Computed values

According to vdW-DF-cx, a neutral K monovacancy in potassium palladium(II) chloride (K2PdCl4) (space group P4/mmm, #123) (28-atom simulation cell, +0.75% equibiaxial strain parallel to (001)) has a net spin moment of the cell of 1 μB and a largest spin moment on one atom of 0.130 μB.
According to WC, the (010) surface of iron tetraboride (FeB4) (space group Pnnm, #58) (7.9 Å thin film) has a density of states within about 0.2 eV of the Fermi level of 0.322 states/eV per atom, a spin polarisation near the Fermi level of -17.46 % and a largest spin moment on one atom of 0.477 μB.
At the rev-vdW-DF2 level, In substituting for Hf in TiHf2S6 (space group P-3m1, #164) (12.5% In substitution) (remark: doubtful) shows a net spin moment of the cell of 0.197 μB and a largest spin moment on one atom of 0.008 μB.
According to LDA, Ge substituting for N in willemite-II trisilicon tetranitride (1/16 substitution) (remark: doubtful: it includes the strain energy of another functional's geometry) has a substitution energy of 7.76 eV.